DFT results

Formula	Symmetry	System	Functional	Result
CoPt2Ni(10-10)	R-3m, rhombohedral	7.7 Å thick film	EAM (force field)	surface energy 2.58 J/m2
Ga2AlB2P5	Cm, monoclinic	-	PBEsol	hole mass (harmonic mean over directions) 0.288 m_e; shear modulus (Hill average) 73.21 GPa; Young's modulus (Hill average) 179.2 GPa; Poisson's ratio (Hill average) 0.224; Vickers hardness (empirical estimate) 11.05 GPa